Calculated properties

At the DFT-r2SCAN level, calcium tin oxide (Ca6SnO8) [Fm-3m, cubic] (temp. 600 K) shows a cubic anharmonicity of the forces at classical thermal amplitudes as a percentage of the harmonic term of 23, a Γ_4ph as a percentage of Γ_total for heat-carrying phonons of 8 and an off-diagonal contribution to lattice thermal conductivity in percent of 12.